Simulation summary

Calculations on H3PO4 attack on a Ga(OH)2(H2O)-AsH2 cluster representing GaAs with Ga–As bond rupture in aqueous medium (extra explicit waters: 6, etchant: 1 M, path: new group binds to the metal first) with LC-ωPBE-D3(BJ)/SMD//B3LYP-D4 (remark: this method missed its lab check; in ωB97M-V/SMD it lies below a neighboring minimum, so is no barrier from that side; the vibrations don't confirm a saddle; includes the metal's uptake of water; the metal may hold too few waters) yield a Gibbs energy of the third transition state relative to the separated reactants (Ga-As breaks, 25 °C) of -9.0 kJ/mol.
With DLPNO-CCSD(T)/CBS//B3LYP-D4 plus ωB97M-V/SMD solvation, we obtain for Ge-O bond cleavage in GeH3-OH by HF in aqueous solution (microsolvated by 3 extra waters, 1 mol/L etchant, associative route) (remark: this method missed its lab check; no saddle was found, so a constrained structure stands in for it) a Gibbs energy of the third transition state relative to the separated reactants (Ge-O breaks, 25 °C) of 16.3 kJ/mol.
With r2SCAN-D4/SMD//B3LYP-D4, we obtain for the wet-etch step in which aqueous HF2⁻ and NH4⁺ together break the Si-Ge bond of the SiGe model SiH(OH)2-GeH3 (associative reaction path, 1 M etchant as a preformed complex, 3 added explicit waters) (remark: this method missed its lab check; in ωB97M-V/SMD it lies below a neighboring minimum, so is no barrier from that side) a Gibbs energy of the third transition state relative to the separated reactants (H transfer, 25 °C) of 3.7 kJ/mol.
With PBE0-D3(BJ)/SMD//B3LYP-D4, we obtain for the H3PO4-assisted hydrolysis of the Si–Si bond in the silicon cluster model SiH(SiH3)F-SiH3 in aqueous solution (microsolvated by 3 extra waters, 1 mol/L etchant, associative route) (remark: this method missed its lab check; in ωB97M-V/SMD it lies below a neighboring minimum, so is no barrier from that side) a Gibbs energy of the third transition state relative to the separated reactants (3 H transfers, 25 °C) of 93.9 kJ/mol.